Computed values

formula; case; functional; remark; ⁶⁷Zn quadrupole coupling constant (C_Q) [MHz]; quadrupole asymmetry parameter η
amorphous InGaZnO4; "Zn atom (bonded to 4 O; 3.32 Å from the defect) at an O vacancy (charge +2; the missing O was bonded to 2 In, 1 Ga and 1 Zn; nearest metals In at 2.3 Å, Zn at 2.4 Å, In at 2.5 Å, Ga at 2.8 Å and Zn at 3.3 Å)"; r2SCAN; "such values missed their lab check; a learned potential made the glass; the sign means little, as η is near 1"; -21.9; 0.92